Simulation summary

WC gives Ag<sub>2</sub>Mg<sub>2</sub>RbKTe<sub>4</sub> in C222 (remark: doubtful: it includes the strain energy of another functional's geometry) an energy of mixing ΔE<sub>mix</sub> (reference states: RbMgAgTe<sub>2</sub> and KMgAgTe<sub>2</sub>, both in space group I-4m2) of 0.564 meV per atom.